When Ag3(NO3)2(N3) (space group Cmc21) is calculated with DFT-r2SCAN, the maximum polar-mode LO frequency ω_LO is 2141 cm^-1.